First-principles data

## MoReS2Se2, 2D sheet, +0.5% biaxial strain in its plane
GGA-PBEsol results
density of states within about 0.2 eV of the Fermi level: 0.531 states/eV per atom

## hexagonal NiFe [#187], +4.5% shear strain between [1-100] and [0001]
GGA-PBEsol results
density of states within about 0.2 eV of the Fermi level: 0.929 states/eV per atom
mean Fermi velocity: 3.178 10⁵ m/s
spin polarisation near the Fermi level: -41.54 %
largest spin moment on one atom: 2.369 μB
energy relative to the unstrained cell: 5.256 meV/atom
shear stress: 3.451 GPa
expt.: unstrained Fe0.5Ni0.5 (alloy, Fm-3m): ordered moment 2.54 μB (single crystal, for Fe, 300 K, disordered, neutron scattering)

## tetragonal Ti6ZnAlC2 [#123]
r²SCAN results
density of states within about 0.2 eV of the Fermi level: 0.569 states/eV per atom

## tetragonal Ni2AlSb [#99]
MS2 results
density of states within about 0.2 eV of the Fermi level: 0.381 states/eV per atom
mean Fermi velocity: 5.219 10⁵ m/s